Computed values

formula; space group; case; functional; remark; result
O12 Se1 W3; R3̄, No. 148; -; DD-r2SCANH; -; calculated energy gap 3.23 eV
S3 Se3 Te1 Zn7; Cm, No. 8; -; DFT-r2SCAN; -; "ρ 4.937 g cm⁻³; nearest-neighbor distance averaged over all atoms 2.396 Å; lattice constant a 28.42 Å; lattice parameter b 3.970 Å; c 5.583 Å; conventional-cell β 101.3 deg"
ordered ZnS₀.₄Se₀.₂Te₀.₄; R3m, No. 160; -; HISS+SOC; -; electron band mass 0.17 mₑ
Al2 Cu1 I1 Se3(010) surface; Cm, No. 8; 9.7 Å film; DFT-PBEsol; doubtful: this method may have relaxed the cell to another structure than the given one; calculated energy gap 0.37 eV